Calculated properties

Ta substituting for Ti in titanium trialuminide (I4/mmm, tetragonal) (rich limits set by the pure elements or spontaneous vacancies, ignoring other compounds) was studied in PBEsol on r2SCAN geometries (remark: not checked against measurements), where its E_sol(Ta), Ti-rich, μ_Ta = E_bulk(Ta) equals 0.25 eV and its E_sol(Ta), Al-rich, μ_Ta = E_bulk(Ta) equals -1.37 eV.
Within DD-PBE0 on r2SCAN geometries, an extra Mg atom in phosphosilicate glass with one P to eight Si (charge +1, Fermi level at mid-gap, mean over cells' lowest sites) (remark: not checked against measurements; the glass is a bond-switching model) is found to have a solution energy relative to a free Mg atom of -2.21 eV.
Within r2SCAN on r2SCAN+rVV10 geometries, one Xe atom in non-crystalline SiO2 (at one cell's lowest site, centred 3.07 Å from the nearest atom of the undisturbed glass, closest contact Xe to O 3.18 Å) (remark: not checked against measurements; a learned potential made the glass) is found to have an energy of solution from the gas phase (negative if energetically favourable) of 0.34 eV.
Within DFT-r2SCAN, Cu on Nb's site in Nb2N (P-31m) (rich limits set by the pure elements or spontaneous vacancies, ignoring other compounds) (remark: not checked against measurements) is found to have an E_sol(Cu), Nb-rich, μ_Cu = E_bulk(Cu) of 2.63 eV and an E_sol(Cu), N-rich, μ_Cu = E_bulk(Cu) of 1.05 eV.
Ru substituting for C in tantalum(IV) carbide (Fm-3m, cubic) was studied in RPBE on r2SCAN geometries (remark: not checked against measurements), where its dissolution energy of Ru with bulk Ru and diamond as reference states equals 5.39 eV.
One HCl molecule in porous organosilicate glass (SiCOH) with two methyl groups to three Si (modelled as Si27C18O45H54) (at one cell's lowest site, centred 3.08 Å from the nearest atom of the undisturbed glass, closest contact H to O 1.89 Å) was studied in PBE0-D3(BJ) on r2SCAN+rVV10 geometries (remark: not checked against measurements; the glass is a bond-switching model), where its energy of solution from the gas phase (negative if energetically favourable) equals -0.43 eV.
Cu on C's site in MoC (P-6m2) (rich limits set by the pure elements or spontaneous vacancies, ignoring other compounds) was studied in RPBE on r2SCAN geometries (remark: not checked against measurements), where its E_sol(Cu), Mo-rich, μ_Cu = E_bulk(Cu) equals 5.08 eV and its E_sol(Cu), C-rich, μ_Cu = E_bulk(Cu) equals 5.45 eV.
Within RPBE on rescaled r2SCAN geometries, O bound to the W vacancy in tungsten monocarbide (P-6m2, hexagonal) (O next to 5 W and 1 C, host C displaced off the lattice sites, including the vacancy's formation, O taken from O2 gas, removed W referred to the pure element) (remark: not checked against measurements) is found to have a solution energy E_sol excluding zero-point energy of 4.49 eV and a dissolution energy with r2SCAN zero-point correction of 4.52 eV.
Within DFT-r2SCAN, Sn substituting for Ti in titanium disilicide (Fddd, orthorhombic) (remark: not checked against measurements) is found to have a dissolution energy of Sn with elemental bulk Sn and Ti as reference states of 4.85 eV.
Within PBEsol on rescaled r2SCAN geometries, interstitial P in elemental rhodium (Fm-3m, cubic) (most stable site, P next to 6 Rh, P taken from P2 gas) (remark: not checked against measurements) is found to have a solution energy E_sol excluding zero-point energy of -0.15 eV and a dissolution energy with r2SCAN zero-point correction of -0.08 eV.
Ru_i in amorphous Y2Si2O7 (charge +4, Fermi level at mid-gap, mean over cells' lowest sites) was studied in PBEsol on r2SCAN geometries (remark: not checked against measurements; a learned potential made the glass), where its E_sol (ref. bulk Ru) equals 6.07 eV and its solution energy relative to a free Ru atom equals -1.70 eV.
Within r2SCAN+rVV10 on r2SCAN geometries, K_i in amorphous Zn2SiO4 (charge +1, Fermi level at mid-gap, mean over cells' lowest sites) (remark: not checked against measurements; a learned potential made the glass) is found to have an E_sol (ref. bulk K) of -2.81 eV and a solution energy relative to a free K atom of -3.73 eV.
Within DFT-r2SCAN, Hf on Ni's site in NiAl (Pm-3m) (rich limits set by the pure elements or spontaneous vacancies, ignoring other compounds) (remark: not checked against measurements) is found to have an E_sol(Hf), Ni-rich, μ_Hf = E_bulk(Hf) of 2.92 eV and an E_sol(Hf), Al-rich, μ_Hf = E_bulk(Hf) of 1.87 eV.
an added La atom in a-Si:H (H content 10 at.%) (charge +3, Fermi level at mid-gap, mean over cells' lowest sites) was studied in PBEsol on r2SCAN geometries (remark: not checked against measurements; a learned potential made the glass; the glass settled further in some cells; this method may prefer other sites), where its E_sol (ref. bulk La) equals -0.96 eV and its solution energy relative to a free La atom equals -5.71 eV.
W substituting for Ta in tantalum disilicide (P6222, hexagonal) (rich limits set by the pure elements or spontaneous vacancies, ignoring other compounds) was studied in PBEsol on r2SCAN geometries (remark: not checked against measurements), where its E_sol(W), Ta-rich, μ_W = E_bulk(W) equals 0.65 eV and its E_sol(W), Si-rich, μ_W = E_bulk(W) equals -1.09 eV.
Within DFT-r2SCAN, Fe on Cu's site in CuAl2 (I4/mcm) (rich limits set by the pure elements or spontaneous vacancies, ignoring other compounds) (remark: not checked against measurements) is found to have an E_sol(Fe), Cu-rich, μ_Fe = E_bulk(Fe) of 0.27 eV and an E_sol(Fe), Al-rich, μ_Fe = E_bulk(Fe) of -0.22 eV.
Within PBE0-D3(BJ) on r2SCAN+rVV10 geometries, one NO molecule in hydrogenated amorphous silicon carbon nitride (SiCN:H) with 39 at.% H (model composition Si36N22C28H54) (at one cell's lowest site, centred 2.76 Å from the nearest atom of the undisturbed glass, closest contact N to H 2.49 Å) (remark: not checked against measurements; the glass is a bond-switching model; the search can miss sites where the gas takes an electron or reacts) is found to have an energy of solution from the gas phase (negative if energetically favourable) of -0.31 eV.
Within optB86b-vdW on r2SCAN geometries, interstitial Ru in elemental tantalum (P42/mnm, tetragonal) (remark: not checked against measurements) is found to have a dissolution energy of Ru, referenced to bulk Ru of 2.04 eV.
Within optB86b-vdW on r2SCAN geometries, interstitial Ru in HfB2 (P6/mmm) (remark: not checked against measurements; may not be converged with the cell's size; it pushes an atom of B off its site) is found to have a dissolution energy of Ru, referenced to bulk Ru of 9.48 eV.
Within r2SCAN+rVV10 on rescaled r2SCAN geometries, F bound to the Ni vacancy in trinickel silicide (Pm-3m, cubic) (F next to 1 Si and 2 Ni, including the vacancy's formation, F taken from HF with release of H2, removed Ni referred to the pure element) (remark: not checked against measurements) is found to have a solution energy E_sol excluding zero-point energy of 3.87 eV and a dissolution energy with r2SCAN zero-point correction of 3.81 eV.
Interstitial H in iridium (Fm-3m, cubic) (most stable site, H taken from H2 gas) was studied in PBEsol on rescaled r2SCAN geometries, where its solution energy E_sol excluding zero-point energy equals 0.85 eV and its dissolution energy with r2SCAN zero-point correction equals 0.81 eV.
Ti on Sc's site in Al3Sc (Pm-3m) (rich limits set by the pure elements or spontaneous vacancies, ignoring other compounds) was studied in optB86b-vdW on r2SCAN geometries (remark: not checked against measurements), where its E_sol(Ti), Al-rich, μ_Ti = E_bulk(Ti) equals -1.48 eV and its E_sol(Ti), Sc-rich, μ_Ti = E_bulk(Ti) equals 0.44 eV.
The F–vacancy complex in titanium (P63/mmc, hexagonal) (F next to 5 Ti, including the vacancy's formation, F taken from F2 gas) was studied in RPBE on rescaled r2SCAN geometries (remark: not checked against measurements), where its solution energy E_sol excluding zero-point energy equals -1.68 eV and its dissolution energy with r2SCAN zero-point correction equals -1.65 eV.
Within PBEsol on r2SCAN geometries, K_i in amorphous La2Si2O7 (charge +1, Fermi level at mid-gap, mean over cells' lowest sites) (remark: not checked against measurements; a learned potential made the glass) is found to have an E_sol (ref. bulk K) of -1.59 eV and a solution energy relative to a free K atom of -2.52 eV.
an interstitial Zn atom in organosilicate glass (SiCOH) with CH3:Si = 1:1 (charge 0, mean over cells' lowest sites) was studied in DD-PBE0 on r2SCAN geometries (remark: not checked against measurements; the glass is a bond-switching model), where its solution energy relative to a free Zn atom equals 0.16 eV.
Within HSE06 on r2SCAN geometries, an extra Na atom in silicon-rich hydrogenated amorphous silicon nitride (SiN:H) with 13% H (charge 0, mean over cells' lowest sites) (remark: not checked against measurements; the glass is a bond-switching model; charge or spin leaves the guest in some cells) is found to have a solution energy relative to a free Na atom of -0.97 eV.
an extra Rh atom in amorphous SiO2 (charge +3, Fermi level at mid-gap, mean over cells' lowest sites) was studied in HSE06 on r2SCAN geometries (remark: not checked against measurements; a learned potential made the glass), where its solution energy relative to a free Rh atom equals 4.87 eV.
Interstitial Al in ditantalum carbide (P-3m1, trigonal) was studied in DFT-r2SCAN (remark: not checked against measurements), where its dissolution energy of Al, referenced to bulk Al equals 5.59 eV.
A Li substitutional in copper (Fm-3m, cubic) was studied in DFT-r2SCAN (remark: not checked against measurements), where its dissolution energy of Li, referenced to bulk Li equals -0.05 eV.
F bound to the Al vacancy in titanium monoaluminide (P4/mmm, tetragonal) (F next to 4 Ti, including the vacancy's formation, F taken from F2 gas, removed Al referred to the pure element) was studied in RPBE on rescaled r2SCAN geometries (remark: not checked against measurements; run without spin, though r2SCAN would give the crystal moments), where its solution energy E_sol excluding zero-point energy equals -0.67 eV and its dissolution energy with r2SCAN zero-point correction equals -0.64 eV.
Ti on Ru's site in RuAl (Pm-3m) was studied in DFT-r2SCAN (remark: not checked against measurements), where its dissolution energy of Ti with elemental bulk Ti and Ru as reference states equals -0.04 eV.
an extra Mo atom in amorphous SiBCN with 8% H (charge +1, Fermi level at mid-gap, mean over cells' lowest sites) was studied in r2SCAN+rVV10 on r2SCAN geometries (remark: not checked against measurements; the glass is a bond-switching model; the guest binds to a flaw of the glass in some cells; the glass settled further in some cells), where its E_sol (ref. bulk Mo) equals 1.00 eV and its solution energy relative to a free Mo atom equals -4.99 eV.